Relaxed structures from a DFT study of Ag on Ge's site at the 90° Shockley partial in Ge (Fd-3m)

They can include metastable forms and reference structures, such as a clean host or a free molecule. Learned potentials proposed many of the starting structures, and made any amorphous part.

The defect in the dipole's cell (AgGe575, charge -1), relaxed in r2SCAN:
576
Lattice="19.6666 -19.7399 -0.006 21.9507 19.7399 -0.0039 0 0 16.0607" pbc="T T T"
Ge 24.088 -13.58 0.039
Ge 19.498 -12.733 0.038
Ge 26.351 -12.723 0.028
Ge 12.456 -10.275 0.037
Ge 14.797 -9.443 -0.001
Ge 32.078 6.052 0.048
Ge 27.41 9.461 -0.002
Ge 22.737 10.286 -0.004
Ge 29.75 10.295 0.034
Ge 15.811 12.708 0.047
Ge 22.701 12.748 0.045
Ge 21.925 -16.865 0.104
Ge 17.285 -16.015 0.097
Ge 17.186 -13.553 0.051
Ge 7.796 -6.941 0.059
Ge 10.129 -6.038 0.052
Ge 10.119 -3.516 0.073
Ge 5.267 -2.869 0.119
Ge 36.927 2.887 0.111
Ge 9.038 3.024 0.116
Ge 32.093 3.529 0.071
Ge 4.527 3.713 0.103
Ge 34.409 6.961 0.052
Ge 18.08 13.574 0.054
Ge 25.013 13.57 0.053
Ge 17.97 16.029 0.112
Ge 24.909 16.031 0.099
Ge 20.246 16.869 0.11
Ge 33.116 -2.876 0.236
Ge 39.611 -0.408 0.201
Ge 2.575 0.417 0.208
Ge 4.933 -0.41 0.272
Ge 37.256 0.425 0.268
Ge 32.788 -0.511 0.562
Ge 9.485 0.647 0.551
Ge 30.418 -0.678 1.458
Ge 11.863 0.663 1.49
Ge 25.78 0.414 1.739
Ge 27.773 -3.768 1.81
Ge 16.453 -0.415 1.759
Ge 23.417 -0.406 1.81
Ge 18.815 0.414 1.818
Ge 29.772 -10.239 1.933
Ge 32.057 -7.126 1.922
Ge 18.344 -6.983 1.948
Ge 25.242 -6.988 1.935
Ge 20.676 -6.159 1.934
Ge 27.549 -6.204 1.897
Ge 20.801 -3.698 1.887
Ge 13.734 -3.627 1.897
Ge 30.152 -3.105 1.893
Ge 16.14 -2.864 1.886
Ge 23.141 -2.861 1.865
Ge 19.102 2.867 1.883
Ge 26.084 2.867 1.878
Ge 12.307 3.044 1.863
Ge 28.487 3.636 1.88
Ge 21.436 3.709 1.891
Ge 14.62 3.752 1.874
Ge 28.546 6.124 1.95
Ge 14.675 6.191 1.918
Ge 21.541 6.172 1.939
Ge 16.974 7 1.942
Ge 23.872 6.999 1.948
Ge 10.117 7.089 1.939
Ge 22.954 -12.733 2.041
Ge 15.977 -10.261 2.012
Ge 22.921 -10.275 1.993
Ge 11.287 -9.417 2.046
Ge 18.307 -9.447 1.995
Ge 25.212 -9.437 1.977
Ge 11.303 -6.907 2.047
Ge 34.316 -6.233 2.043
Ge 13.664 -6.112 1.958
Ge 7.846 6.245 2.048
Ge 30.904 6.927 2.041
Ge 16.988 9.446 1.987
Ge 30.917 9.436 2.043
Ge 23.902 9.465 1.997
Ge 12.434 10.21 1.963
Ge 19.28 10.289 1.999
Ge 26.231 10.285 2.009
Ge 19.238 12.745 2.05
Ge 18.475 -16.845 2.114
Ge 20.767 -16.018 2.103
Ge 13.677 -13.567 2.071
Ge 20.662 -13.561 2.053
Ge 16.001 -12.732 2.053
Ge 6.581 -6.143 2.072
Ge 34.294 -3.792 2.132
Ge 6.501 -3.668 2.112
Ge 36.521 -2.877 2.141
Ge 8.821 -2.768 2.12
Ge 33.395 2.822 2.137
Ge 5.683 2.89 2.122
Ge 35.713 3.702 2.11
Ge 7.907 3.816 2.114
Ge 26.205 12.758 2.053
Ge 21.532 13.573 2.059
Ge 21.422 16.03 2.107
Ge 23.715 16.858 2.115
Ge 1.461 -0.419 2.21
Ge 40.731 0.43 2.201
Ge 36.164 -0.421 2.312
Ge 6.045 0.44 2.304
Ge 8.426 -0.327 2.487
Ge 33.805 0.4 2.531
Ge 29.278 0.32 3.517
Ge 12.93 -0.313 3.572
Ge 26.894 -0.424 3.724
Ge 15.33 0.423 3.741
Ge 26.625 -2.884 3.803
Ge 19.936 -0.417 3.83
Ge 22.291 0.427 3.823
Ge 28.634 -9.451 3.944
Ge 21.813 -6.983 3.948
Ge 28.641 -7.032 3.921
Ge 30.965 -6.357 3.944
Ge 24.125 -6.148 3.932
Ge 17.293 -3.697 3.898
Ge 24.279 -3.692 3.86
Ge 19.657 -2.873 3.888
Ge 12.559 -2.761 3.895
Ge 29.646 2.772 3.885
Ge 15.671 2.869 3.873
Ge 22.57 2.883 3.893
Ge 17.989 3.698 3.895
Ge 24.931 3.707 3.891
Ge 11.257 3.923 3.898
Ge 18.088 6.157 3.942
Ge 25.028 6.175 3.949
Ge 11.261 6.323 3.933
Ge 13.581 7.015 3.941
Ge 26.371 -12.693 4.043
Ge 19.467 -10.271 4.008
Ge 26.343 -10.259 3.99
Ge 14.796 -9.443 4.015
Ge 21.778 -9.444 3.994
Ge 14.828 -6.959 3.97
Ge 17.184 -6.162 3.95
Ge 31.012 -3.955 3.968
Ge 20.398 6.998 3.952
Ge 27.382 6.978 3.961
Ge 13.581 9.428 3.964
Ge 20.426 9.459 3.999
Ge 27.408 9.463 4.011
Ge 15.86 10.271 4.001
Ge 22.737 10.287 4.01
Ge 29.749 10.296 4.049
Ge 15.816 12.709 4.044
Ge 21.933 -16.856 4.119
Ge 17.29 -16.014 4.115
Ge 17.186 -13.552 4.067
Ge 24.104 -13.561 4.055
Ge 19.498 -12.733 4.055
Ge 12.455 -10.274 4.053
Ge 7.794 -6.94 4.074
Ge 10.128 -6.038 4.067
Ge 10.116 -3.516 4.088
Ge 5.267 -2.869 4.134
Ge 36.935 2.885 4.132
Ge 9.038 3.021 4.133
Ge 32.081 3.548 4.093
Ge 4.537 3.726 4.118
Ge 32.072 6.065 4.068
Ge 34.408 6.963 4.069
Ge 22.701 12.749 4.059
Ge 18.089 13.57 4.066
Ge 25.013 13.572 4.066
Ge 18.008 16.024 4.136
Ge 24.909 16.032 4.113
Ge 20.275 16.868 4.134
Ge 33.213 -3.02 4.181
Ge 39.628 -0.41 4.222
Ge 2.579 0.422 4.222
Ge 4.934 -0.409 4.288
Ge 37.277 0.425 4.292
Ge 32.727 -0.639 4.567
Ge 9.486 0.644 4.567
Ge 30.338 -0.639 5.465
Ge 11.864 0.661 5.507
Ge 16.452 -0.415 5.773
Ge 23.408 -0.405 5.825
Ge 18.812 0.415 5.832
Ge 25.767 0.417 5.755
Ge 25.237 -6.987 5.947
Ge 20.671 -6.16 5.949
Ge 27.54 -6.188 5.922
Ge 20.8 -3.698 5.893
Ge 27.606 -3.748 5.862
Ge 13.732 -3.627 5.91
Ge 29.91 -3.019 5.876
Ge 16.137 -2.863 5.898
Ge 23.143 -2.86 5.866
Ge 19.101 2.868 5.898
Ge 26.079 2.87 5.891
Ge 12.308 3.041 5.88
Ge 14.623 3.742 5.895
Ge 21.433 3.711 5.905
Ge 28.478 3.651 5.896
Ge 14.681 6.179 5.942
Ge 15.973 -10.267 6.027
Ge 22.921 -10.274 6.007
Ge 29.778 -10.232 5.951
Ge 18.303 -9.451 6.01
Ge 25.213 -9.433 5.992
Ge 32.093 -7.11 5.968
Ge 18.34 -6.985 5.963
Ge 13.664 -6.111 5.973
Ge 28.54 6.136 5.966
Ge 21.539 6.174 5.954
Ge 16.977 6.998 5.958
Ge 23.87 7.001 5.961
Ge 10.121 7.094 5.952
Ge 16.994 9.446 6.003
Ge 23.9 9.468 6.012
Ge 12.439 10.218 5.968
Ge 19.285 10.286 6.016
Ge 26.228 10.29 6.022
Ge 18.481 -16.845 6.131
Ge 20.771 -16.016 6.119
Ge 13.669 -13.579 6.086
Ge 20.664 -13.559 6.068
Ge 15.995 -12.74 6.068
Ge 22.957 -12.73 6.056
Ge 11.287 -9.415 6.061
Ge 11.303 -6.906 6.062
Ge 34.359 -6.248 6.07
Ge 6.579 -6.141 6.088
Ge 6.499 -3.668 6.129
Ge 8.821 -2.769 6.137
Ge 33.381 2.785 6.134
Ge 5.686 2.894 6.137
Ge 35.7 3.686 6.123
Ge 7.909 3.82 6.128
Ge 7.85 6.252 6.063
Ge 30.899 6.935 6.06
Ge 30.915 9.442 6.06
Ge 19.241 12.743 6.067
Ge 26.202 12.762 6.068
Ge 21.536 13.572 6.075
Ge 21.437 16.029 6.132
Ge 23.726 16.859 6.135
Ge 34.328 -3.815 6.168
Ge 36.54 -2.881 6.154
Ge 1.47 -0.416 6.227
Ge 40.741 0.431 6.221
Ge 36.159 -0.429 6.319
Ge 6.045 0.442 6.319
Ge 8.426 -0.327 6.504
Ge 33.776 0.34 6.503
Ge 12.934 -0.315 7.588
Ge 29.281 0.335 7.551
Ge 26.885 -0.412 7.74
Ge 19.932 -0.418 7.845
Ge 15.334 0.418 7.76
Ge 22.283 0.428 7.839
Ge 28.634 -7.026 7.939
Ge 24.121 -6.146 7.948
Ge 30.963 -3.921 7.873
Ge 17.291 -3.697 7.908
Ge 24.225 -3.687 7.891
Ge 19.653 -2.873 7.897
Ge 26.54 -2.861 7.857
Ge 12.563 -2.762 7.912
Ge 29.644 2.785 7.896
Ge 15.675 2.862 7.893
Ge 22.567 2.884 7.907
Ge 17.991 3.697 7.913
Ge 24.927 3.709 7.905
Ge 11.258 3.926 7.912
Ge 11.262 6.328 7.948
Ge 19.465 -10.272 8.022
Ge 26.342 -10.255 8.005
Ge 14.794 -9.444 8.029
Ge 21.777 -9.445 8.008
Ge 28.633 -9.445 7.96
Ge 14.827 -6.96 7.985
Ge 21.81 -6.984 7.962
Ge 30.949 -6.324 7.953
Ge 17.182 -6.163 7.965
Ge 18.089 6.159 7.961
Ge 25.026 6.178 7.962
Ge 13.579 7.026 7.952
Ge 20.4 6.996 7.97
Ge 27.374 6.994 7.973
Ge 13.579 9.444 7.978
Ge 20.426 9.458 8.02
Ge 27.405 9.474 8.024
Ge 15.867 10.263 8.021
Ge 22.738 10.286 8.029
Ge 21.936 -16.855 8.136
Ge 17.288 -16.016 8.129
Ge 17.185 -13.555 8.082
Ge 24.106 -13.558 8.07
Ge 19.497 -12.734 8.069
Ge 26.373 -12.69 8.058
Ge 12.454 -10.275 8.067
Ge 7.795 -6.937 8.09
Ge 10.129 -6.036 8.082
Ge 10.12 -3.515 8.104
Ge 36.932 2.882 8.144
Ge 9.039 3.024 8.147
Ge 32.085 3.536 8.098
Ge 4.538 3.729 8.134
Ge 32.074 6.059 8.077
Ge 34.407 6.96 8.083
Ge 29.747 10.302 8.065
Ge 15.831 12.697 8.079
Ge 22.698 12.748 8.079
Ge 18.097 13.569 8.086
Ge 25.012 13.57 8.086
Ge 24.909 16.03 8.137
Ge 33.175 -3.017 8.168
Ge 5.267 -2.869 8.154
Ge 39.623 -0.41 8.233
Ge 2.583 0.424 8.24
Ge 18.01 16.023 8.155
Ge 20.275 16.868 8.151
Ge 4.937 -0.408 8.305
Ge 37.268 0.422 8.303
Ge 32.723 -0.634 8.578
Ge 9.486 0.646 8.581
Ge 30.339 -0.641 9.481
Ge 11.864 0.661 9.52
Ge 29.896 -3.027 9.811
Ge 16.456 -0.418 9.792
Ge 23.403 -0.403 9.839
Ge 25.763 0.427 9.775
Ge 27.533 -6.182 9.94
Ge 20.775 -3.699 9.912
Ge 27.588 -3.74 9.873
Ge 13.738 -3.627 9.927
Ge 16.146 -2.866 9.918
Ge 23.103 -2.855 9.892
Ge 18.817 0.412 9.851
Ge 19.104 2.866 9.916
Ge 26.076 2.879 9.906
Ge 12.309 3.041 9.893
Ge 14.622 3.747 9.907
Ge 21.437 3.707 9.924
Ge 28.469 3.674 9.901
Ge 15.972 -10.268 10.041
Ge 22.92 -10.274 10.021
Ge 29.775 -10.228 9.967
Ge 18.301 -9.452 10.024
Ge 25.21 -9.432 10.008
Ge 32.077 -7.089 9.984
Ge 18.338 -6.986 9.978
Ge 25.233 -6.986 9.962
Ge 20.668 -6.161 9.964
Ge 13.666 -6.111 9.989
Ge 14.678 6.186 9.954
Ge 21.542 6.171 9.972
Ge 28.537 6.151 9.971
Ge 16.976 7 9.977
Ge 23.872 6.997 9.98
Ge 10.12 7.097 9.966
Ge 16.99 9.447 10.029
Ge 23.902 9.464 10.03
Ge 12.431 10.235 9.978
Ge 19.281 10.288 10.035
Ge 26.231 10.285 10.043
Ge 18.478 -16.846 10.145
Ge 20.769 -16.017 10.134
Ge 13.669 -13.581 10.1
Ge 20.662 -13.56 10.083
Ge 15.994 -12.741 10.082
Ge 22.955 -12.73 10.071
Ge 11.288 -9.414 10.075
Ge 11.304 -6.905 10.077
Ge 34.348 -6.246 10.085
Ge 6.581 -6.142 10.104
Ge 6.503 -3.668 10.145
Ge 33.381 2.781 10.145
Ge 35.699 3.684 10.136
Ge 7.909 3.822 10.143
Ge 7.85 6.254 10.078
Ge 30.9 6.935 10.069
Ge 30.917 9.442 10.071
Ge 19.235 12.744 10.093
Ge 26.204 12.757 10.086
Ge 21.53 13.573 10.097
Ge 34.294 -3.815 10.168
Ge 36.514 -2.884 10.159
Ge 8.823 -2.768 10.152
Ge 1.466 -0.416 10.241
Ge 40.736 0.429 10.234
Ge 5.686 2.895 10.152
Ge 21.42 16.03 10.157
Ge 23.714 16.858 10.156
Ge 36.155 -0.43 10.332
Ge 6.047 0.443 10.335
Ge 8.428 -0.327 10.519
Ge 33.775 0.337 10.519
Ge 29.275 0.387 11.538
Ge 12.932 -0.313 11.603
Ge 26.892 -0.412 11.749
Ge 30.917 -3.896 11.822
Ge 15.332 0.421 11.774
Ge 17.296 -3.698 11.934
Ge 24.217 -3.685 11.898
Ge 19.66 -2.874 11.928
Ge 26.53 -2.863 11.87
Ge 12.563 -2.762 11.927
Ge 19.94 -0.419 11.865
Ge 22.295 0.424 11.863
Ge 29.642 2.817 11.891
Ge 15.672 2.867 11.906
Ge 22.572 2.881 11.927
Ge 17.99 3.696 11.928
Ge 24.933 3.705 11.928
Ge 11.258 3.924 11.925
Ge 19.464 -10.273 12.037
Ge 26.341 -10.257 12.02
Ge 14.797 -9.443 12.045
Ge 21.774 -9.446 12.022
Ge 28.629 -9.443 11.975
Ge 14.83 -6.959 12.001
Ge 21.81 -6.985 11.977
Ge 28.634 -7.023 11.954
Ge 30.942 -6.299 11.977
Ge 17.185 -6.163 11.983
Ge 24.119 -6.146 11.964
Ge 18.089 6.156 11.977
Ge 25.03 6.173 11.982
Ge 11.261 6.324 11.96
Ge 13.574 7.031 11.963
Ge 20.4 6.996 11.985
Ge 27.383 6.977 11.998
Ge 13.566 9.45 11.991
Ge 20.426 9.457 12.035
Ge 27.41 9.461 12.045
Ge 15.851 10.275 12.041
Ge 22.738 10.285 12.044
Ge 17.285 -16.016 12.143
Ge 17.184 -13.555 12.096
Ge 24.104 -13.56 12.085
Ge 19.495 -12.735 12.083
Ge 26.37 -12.691 12.073
Ge 12.456 -10.273 12.081
Ge 7.796 -6.941 12.105
Ge 10.13 -6.038 12.098
Ge 10.12 -3.516 12.119
Ge 32.085 3.548 12.104
Ge 4.537 3.727 12.149
Ge 32.075 6.065 12.088
Ge 34.409 6.964 12.096
Ge 29.75 10.296 12.081
Ge 15.799 12.713 12.112
Ge 22.701 12.747 12.094
Ge 18.073 13.572 12.107
Ge 25.013 13.57 12.1
Ge 24.911 16.03 12.149
Ge 21.933 -16.855 12.15
Ge 33.139 -3.023 12.173
Ge 5.268 -2.868 12.167
Ge 39.618 -0.41 12.247
Ge 36.93 2.88 12.158
Ge 9.038 3.022 12.161
Ge 17.957 16.025 12.183
Ge 20.238 16.865 12.174
Ge 4.934 -0.409 12.318
Ge 2.579 0.423 12.255
Ge 37.266 0.419 12.316
Ge 32.7 -0.639 12.578
Ge 9.486 0.646 12.597
Ge 30.309 -0.65 13.426
Ge 11.864 0.663 13.536
Ge 29.933 -3.01 13.788
Ge 16.454 -0.416 13.806
Ge 25.79 0.414 13.8
Ge 20.803 -3.698 13.941
Ge 27.633 -3.731 13.855
Ge 13.735 -3.628 13.943
Ge 16.141 -2.864 13.934
Ge 23.145 -2.863 13.927
Ge 23.424 -0.408 13.862
Ge 18.815 0.413 13.866
Ge 19.103 2.866 13.931
Ge 26.086 2.867 13.928
Ge 12.307 3.044 13.909
Ge 28.489 3.635 13.937
Ge 21.436 3.708 13.939
Ge 14.62 3.751 13.921
Ge 22.919 -10.275 14.034
Ge 29.769 -10.24 13.979
Ge 18.306 -9.45 14.041
Ge 25.208 -9.434 14.022
Ge 32.018 -7.071 14.041
Ge 18.344 -6.985 13.995
Ge 25.244 -6.985 13.973
Ge 20.676 -6.16 13.983
Ge 27.542 -6.177 13.958
Ge 13.665 -6.112 14.004
Ge 28.547 6.122 14.001
Ge 14.675 6.19 13.966
Ge 21.542 6.171 13.986
Ge 16.974 7.001 13.989
Ge 23.873 6.998 13.995
Ge 10.117 7.089 13.977
Ge 16.987 9.447 14.038
Ge 23.903 9.464 14.044
Ge 12.416 10.25 13.989
Ge 19.279 10.289 14.047
Ge 20.767 -16.018 14.148
Ge 13.672 -13.574 14.114
Ge 20.661 -13.561 14.097
Ge 15.997 -12.737 14.098
Ge 22.953 -12.732 14.085
Ge 15.975 -10.265 14.057
Ge 11.288 -9.417 14.091
Ge 11.304 -6.907 14.092
Ge 34.297 -6.237 14.122
Ge 6.582 -6.143 14.118
Ge 35.698 3.692 14.147
Ge 7.845 6.247 14.092
Ge 30.905 6.926 14.089
Ge 30.918 9.436 14.089
Ge 26.232 10.284 14.057
Ge 19.234 12.746 14.101
Ge 26.206 12.757 14.1
Ge 21.53 13.572 14.107
Ge 18.475 -16.845 14.159
Ge 34.168 -3.804 14.236
Ge 6.502 -3.668 14.159
Ge 36.432 -2.889 14.194
Ge 8.823 -2.768 14.167
Ge 40.731 0.43 14.248
Ge 33.379 2.799 14.15
Ge 5.683 2.891 14.167
Ge 7.906 3.818 14.156
Ge 21.421 16.029 14.16
Ge 23.714 16.858 14.163
Ge 1.461 -0.419 14.254
Ge 36.143 -0.426 14.343
Ge 6.045 0.441 14.349
Ge 8.426 -0.327 14.534
Ge 33.775 0.361 14.496
Ge 12.932 -0.313 15.618
Ge 29.327 0.28 15.576
Ag 30.947 -3.922 15.793
Ge 26.922 -0.433 15.779
Ge 15.331 0.423 15.788
Ge 17.294 -3.697 15.946
Ge 24.284 -3.69 15.935
Ge 19.658 -2.874 15.94
Ge 26.625 -2.885 15.893
Ge 12.561 -2.762 15.942
Ge 19.938 -0.419 15.877
Ge 22.294 0.425 15.872
Ge 29.661 2.743 15.933
Ge 15.671 2.868 15.919
Ge 22.572 2.881 15.941
Ge 17.989 3.697 15.942
Ge 24.933 3.705 15.941
Ge 11.257 3.928 15.941
Ge 26.31 -10.3 16.034
Ge 28.591 -9.511 15.987
Ge 21.781 -9.444 16.039
Ge 28.597 -7.114 15.961
Ge 14.829 -6.96 16.016
Ge 21.82 -6.982 15.994
Ge 30.844 -6.33 16.041
Ge 17.185 -6.163 15.997
Ge 24.134 -6.147 15.979
Ge 18.088 6.157 15.989
Ge 25.03 6.173 15.996
Ge 11.258 6.329 15.976
Ge 13.572 7.036 15.976
Ge 20.399 6.997 15.999
Ge 27.383 6.977 16.01
Ge 13.562 9.456 15.998
Ge 20.426 9.458 16.047
Ge 15.852 10.272 16.049
Ge 19.469 -10.271 16.053
